| formula | case | theory | remark | result |
|---|---|---|---|---|
| bare Pt(111) | reaction MoCl5 → MoCl4* + Cl* at a full inhibitor layer of butylphosphonic acid (bound by BuPO3H2 → PC4H10O3* + ½ H2; 4.8 per nm²), 1.67 nm² cell | rev-vdW-DF2//r2SCAN+rVV10 | not checked against measurements; the inhibitors move aside, over an unknown barrier; the top may be a constrained point on the way into the layer | transition-state energy relative to the separated reactants 2.00 eV; ΔE‡ shift of the TS level by the inhibitor (inhibited − uninhibited, best site on each) 4.36 eV |
| amorphous Al2O3 (7.2 OH per nm²) after chemisorption of CoCp2 as O-Co(C5H5)* at O-H* sites with release of CpH | reaction Co(C5H5)* + H2 → CoH(C5H5)* + H* (with that H on an atom that held the fragment), 1.11 nm² cell | rev-vdW-DF2//r2SCAN+rVV10 | not checked against measurements; its electronic state is in doubt; one patch of a glass that a learned potential made; the precursor's own reaction is doubtful; the reference surface isn't in its lowest form; the slab has a lower form | transition-state energy relative to the separated reactants 0.23 eV |
| amorphous SiO2 with 4.1 OH/nm² | reaction O-H* + HfCp(NMe2)3 → O-Hf(C5H5)(NMe2)2* + HNMe2 (HfCp(NMe2)3 = (cyclopentadienyl)tris(dimethylamido)hafnium) at a full inhibitor layer of (dimethylamino)dimethyl(octyl)silane (bound by SiMe2(nOct)(NMe2) + H* → SiC10H23* + C2H7N; 2.8 per nm²), less one molecule per cell,, 1.45 nm² cell, gas at 10 Pa | transition-state theory on r2SCAN+rVV10 | not checked against measurements; an unconfirmed saddle; one patch of a glass that a learned potential made; the reference layer relaxed to a lower form; the separated products may be too high; the slab has a lower form; with estimated vibrations | log10 of net reaction events per site per second at 150 °C, disregarding competing reactions -7.5; log10 of net reaction events per site per second at 250 °C, disregarding competing reactions -7.2; log10 of net reaction events per site per second at 350 °C, disregarding competing reactions -7.0 |
| bare W(110) | reaction Hf(NMe2)4 → Hf(NMe2)3* + NMe2* (Hf(NMe2)4 = tetrakis(dimethylamido)hafnium) at a full inhibitor layer of benzoic acid (bound by PhCOOH → C7H5O2* + ½ H2; 2.0 per nm²), 1.48 nm² cell | rev-vdW-DF2//r2SCAN+rVV10 | not checked against measurements; the inhibitors move aside, over an unknown barrier | transition-state energy relative to the separated reactants 1.58 eV; reaction barrier from the adsorbed state 2.34 eV; ΔE‡ shift of the TS level by the inhibitor (inhibited − uninhibited, best site on each) 4.58 eV; final-state energy with products adsorbed, relative to reactants at infinite separation -0.23 eV |